r2SCAN+rVV10 gives monoclinic Ba$_3$Au$_2$Sb$_2$ in C2/m a D(E$_F$) of 0.52 per eV per atom.
r2SCAN+rVV10 predicts that orthorhombic C$_{18}$H$_{16}$N$_2$O$_2$ in Pnc2 has a NN C–H separation of 1.09 Å, a NN C–O separation of 1.23 Å, a shortest C–C bond length of 1.38 Å and a NN C–N separation of 1.39 Å.
r2SCAN+U predicts that epsilon-FeO(OH) in Pmn21 has a Fe 3d electron count per atom (filled states) of 5.6, a normalized first moment of the occupied Fe 3d projected density of states about the VBM of -5.76 eV, an O 2p electron count per atom (filled states) of 5.1, a normalized first moment of the occupied O 2p projected density of states about the VBM of -3.37 eV, a H 1s electron count per atom (filled states) of 0.3 and a normalized first moment of the occupied H 1s projected density of states about the VBM of -6.41 eV.
r2SCAN predicts that trigonal PbGaTeO$_6$ in P-31c has a R(450 nm) of 19 %, a R(550 nm) of 15 %, a R(633 nm) of 16 % and a R(650 nm) of 16 %.